With r²SCAN+rVV10, we obtain for the band of the O-H stretch of OH bonded to Si (one mode per cell) at the reacting site after the step Zr-O-H* + HfCl4 → Zr-O-HfCl3* + HCl (earlier: ZrCl4 binds at O-H and loses Cl as HCl, then H2O replaces the grafted group's Cl with OH, releasing HCl (three times)) on hydroxylated (101) face of α-cristobalite SiO2 with 4.9 OH nm⁻² present as single silanols (1.6 nm² cell) (remark: such values missed their lab check in r2SCAN+rVV10; the product may have lower forms) a band position (harmonic approximation) of 3809 cm⁻¹, an anharmonicity-corrected wavenumber (Morse model) of 3621 cm⁻¹ and a harmonic wavenumber after deuteration (H → D) of 2774 cm⁻¹.